Calculated properties

C2/c SrGeO3(11-1) on C2/m ZnV2O6(001)
functional: r²SCAN+rVV10 with HSE06 band edges
VBO (film − the substrate): -1.15 eV
CBO (film − the substrate): 0.536 eV

cubic Ge(110)/cubic TiNiSn(110)
functional: r²SCAN+rVV10 with HSE06 band edges
VBO (film − the substrate): 0.165 eV
CBO (film − the substrate): 0.241 eV

R-3m RbYS2(11-20) on Fd-3m Si(111), fit 3
functional: r²SCAN+rVV10 with HSE06 band edges
VBO (film − the substrate): -2.15 eV
CBO (film − the substrate): -0.0461 eV

orthorhombic Ca2GeO4(100)/orthorhombic Ca2SiO4(100)
functional: r²SCAN+rVV10 with HSE06 band edges
VBO (film − the substrate): -0.156 eV
CBO (film − the substrate): -0.633 eV